Calculated properties

Crystal; Symmetry; System; Method; Surface energy γ [J m-2]
Pt3IrSi2(111) surface; I-42d, #122; -; r2SCAN; 2.01
Na2Th2Ir5Si5; P4/mmm; (001) surface; r2SCAN+rVV10; 0.27